SrTl₂P₂ in P6₃/mmc / DFT-PBEsol / arithmetic mean of the Voigt and Reuss shear moduli 28.91 GPa / VRH Young's modulus 72.15 GPa / C11 89.76 GPa / C12 25.54 GPa / C13 27.98 GPa / C33 86.26 GPa
In₄B₃P₇ in Imm2 / PET-MAD-S 1.6 (machine-learned potential) / arithmetic mean of the Voigt and Reuss shear moduli 54.81 GPa / VRH Young's modulus 137.7 GPa / ν_VRH 0.256 / HV (empirical estimate) 8.276 GPa / polycrystalline longitudinal elastic wave velocity vl 6.095 km s⁻¹ / speed of sound (shear waves, polycrystal) 3.490 km s⁻¹
SrLaFe₂O₅ in P4/mmm / PET-OMat-S (machine-learned potential) / arithmetic mean of the Voigt and Reuss shear moduli 49.73 GPa / VRH Young's modulus 130.3 GPa / C11 196.0 GPa / C12 133.6 GPa / C13 62.18 GPa / C33 154.5 GPa
Co₃CuAl₄ in P2/m / PET-OMat-S (machine-learned potential) / arithmetic mean of the Voigt and Reuss shear moduli 76.44 GPa / VRH Young's modulus 195.8 GPa / ν_VRH 0.281 / polycrystalline longitudinal elastic wave velocity vl 6.513 km s⁻¹ / speed of sound (shear waves, polycrystal) 3.595 km s⁻¹ / Debye temperature from elastic wave velocities 517.8 K
InB₄PSb₄ in I4̄ / MACE-MPA-0 (machine-learned potential) / arithmetic mean of the Voigt and Reuss shear moduli 32.36 GPa / VRH Young's modulus 86.95 GPa / C11 126.5 GPa / C12 76.60 GPa / C13 75.13 GPa / C33 126.2 GPa
HgCd3Se2Te2 in R3m / MACE-MPA-0 (machine-learned potential) / arithmetic mean of the Voigt and Reuss shear moduli 13.16 GPa / VRH Young's modulus 35.23 GPa / C11 58.60 GPa / C12 27.24 GPa / C13 22.88 GPa / C33 63.92 GPa
Ag2CdSiSe2Te2 in Fmm2 / PET-OMAD-S (machine-learned potential) / arithmetic mean of the Voigt and Reuss shear moduli 13.84 GPa / VRH Young's modulus 38.01 GPa / ν_VRH 0.373 / polycrystalline longitudinal elastic wave velocity vl 3.446 km s⁻¹ / speed of sound (shear waves, polycrystal) 1.551 km s⁻¹ / Debye temperature from elastic wave velocities 172.0 K
Nb₃TeBr₇ in P3m1 / SevenNet-l3i5+D3(BJ) (machine-learned potential) / arithmetic mean of the Voigt and Reuss shear moduli 12.79 GPa / VRH Young's modulus 32.80 GPa / C11 76.61 GPa / C12 22.29 GPa / C13 6.56 GPa / C33 30.40 GPa
Ag₄SnSb in P4mm / SevenNet-l3i5 (machine-learned potential) / arithmetic mean of the Voigt and Reuss shear moduli 8.66 GPa / VRH Young's modulus 24.92 GPa / C11 78.04 GPa / C12 62.31 GPa / C13 59.24 GPa / C33 94.41 GPa
Co₂Pt₂Ni₃ in R3m / MACE-MPA-0 (machine-learned potential) / arithmetic mean of the Voigt and Reuss shear moduli 91.18 GPa / VRH Young's modulus 238.9 GPa / C11 371.9 GPa / C12 160.8 GPa / C13 122.3 GPa / C33 336.9 GPa
In₂Ga₄PSb₅ in P3m1 / PET-MAD-S 1.6 (machine-learned potential) / arithmetic mean of the Voigt and Reuss shear moduli 25.77 GPa / VRH Young's modulus 65.63 GPa / C11 82.75 GPa / C12 32.82 GPa / C13 24.72 GPa / C33 104.9 GPa
Sc₂PtCu₂ in I4/mmm / PET-MAD-S 1.6 (machine-learned potential) / arithmetic mean of the Voigt and Reuss shear moduli 45.37 GPa / VRH Young's modulus 120.1 GPa / C11 143.3 GPa / C12 104.1 GPa / C13 87.43 GPa / C33 176.7 GPa
Mn₅Ga₂Sn in I4̄m2 / PET-OMat-S (machine-learned potential) (remark: not the ground state) / arithmetic mean of the Voigt and Reuss shear moduli 63.15 GPa / VRH Young's modulus 150.8 GPa / largest normal-mode wavenumber at the simulation cell's Brillouin-zone center 260.9 1/cm / ν_VRH 0.194 / polycrystalline longitudinal elastic wave velocity vl 4.552 km s⁻¹ / speed of sound (shear waves, polycrystal) 2.806 km s⁻¹
rock salt GaTe / MACE-MPA-0 (machine-learned potential) / arithmetic mean of the Voigt and Reuss shear moduli 22.97 GPa / VRH Young's modulus 59.63 GPa / C11 89.06 GPa / C12 29.25 GPa / C44 19.24 GPa / ν_VRH 0.298
CsNbCl₆ in F4̄3m / DFT-r2SCAN / arithmetic mean of the Voigt and Reuss shear moduli 2.51 GPa / VRH Young's modulus 6.67 GPa / C11 8.60 GPa / C12 5.54 GPa / C44 3.48 GPa
Hf₂CuAs₄ in P4̄m2 / PET-MAD-S 1.6 (machine-learned potential) / arithmetic mean of the Voigt and Reuss shear moduli 51.30 GPa / VRH Young's modulus 132.8 GPa / C11 189.3 GPa / C12 89.94 GPa / C13 73.31 GPa / C33 137.5 GPa
cubic perovskite BaMoO₃ in Pm3̄m / PET-MAD-S 1.6 (machine-learned potential) / arithmetic mean of the Voigt and Reuss shear moduli 89.77 GPa / VRH Young's modulus 228.2 GPa / C11 290.5 GPa / C12 103.8 GPa / C44 87.46 GPa / ν_VRH 0.271; vs experiment: shear modulus = 94 GPa (cubic perovskite)
Pb₃MgHg₂Te₆ in Cmmm / MACE-MPA-0 (machine-learned potential) / arithmetic mean of the Voigt and Reuss shear moduli 15.70 GPa / VRH Young's modulus 41.21 GPa / ν_VRH 0.312 / polycrystalline longitudinal elastic wave velocity vl 2.724 km s⁻¹ / speed of sound (shear waves, polycrystal) 1.423 km s⁻¹ / Debye temperature from elastic wave velocities 148.7 K
C4H14Br2CoN2O6 in P21/c / PET-OMat-S (machine-learned potential) / arithmetic mean of the Voigt and Reuss shear moduli 8.02 GPa / VRH Young's modulus 20.71 GPa / ν_VRH 0.291 / polycrystalline longitudinal elastic wave velocity vl 3.694 km s⁻¹ / speed of sound (shear waves, polycrystal) 2.006 km s⁻¹ / Debye temperature from elastic wave velocities 294.1 K
Ir8Li3HgGe4 in I4/mmm / DFT-PBEsol / arithmetic mean of the Voigt and Reuss shear moduli 69.47 GPa / VRH Young's modulus 184.5 GPa / C11 323.9 GPa / C12 167.7 GPa / C13 125.6 GPa / C33 196.9 GPa
CsZnF3 in Pm-3m / MACE-MPA-0 (machine-learned potential) / arithmetic mean of the Voigt and Reuss shear moduli 30.41 GPa / VRH Young's modulus 78.09 GPa / largest normal-mode wavenumber at the simulation cell's Brillouin-zone center 371.6 1/cm / ν_VRH 0.284 / polycrystalline longitudinal elastic wave velocity vl 4.335 km s⁻¹ / speed of sound (shear waves, polycrystal) 2.382 km s⁻¹
Fe₃Cu in Pm3̄m / BEEF-vdW (remark: doubtful) / arithmetic mean of the Voigt and Reuss shear moduli 32.50 GPa / VRH Young's modulus 90.77 GPa / C11 155.7 GPa / C12 150.8 GPa / C13 136.8 GPa / C33 159.1 GPa
Ga₂Al₄As₅P in P3m1 / DFT-PBEsol / arithmetic mean of the Voigt and Reuss shear moduli 40.48 GPa / VRH Young's modulus 102.6 GPa / C11 133.5 GPa / C12 50.16 GPa / C13 35.40 GPa
Pd₂CuGa in P4/mmm / PET-OMat-S (machine-learned potential) / arithmetic mean of the Voigt and Reuss shear moduli 55.72 GPa / VRH Young's modulus 148.5 GPa / C11 212.3 GPa / C12 109.9 GPa / C13 127.3 GPa / C33 180.3 GPa